Computed values

formula  symmetry  functional  result
chromium manganese tin nitride Cr2MnSnN  P4/mmm  DFT (r2SCAN)  chromium 3d occupation number per atom 4.9; centroid of the occupied Cr 3d PDOS (EF = 0) -2.35 eV; manganese 3d occupation number per atom 5.5; centroid of the occupied Mn 3d PDOS (EF = 0) -3.29 eV; tin 5s occupation number per atom 1.5; centroid of the occupied Sn 5s PDOS (EF = 0) -8.44 eV
potassium osmium chloride KOsCl6  R-3  r2SCAN+rVV10  electron effective mass mn* (density of states) 9.3 m_e; effective density of states in the conduction band at 300 K 7.1e+20 cm⁻³; splitting between the lowest CB and the next like-spin CB 0.00 eV; effective mass of a hole (m*h) 2.4 m_e; hole DOS effective mass 7.2 m_e; effective valence band density of states (300 K) 4.8e+20 cm⁻³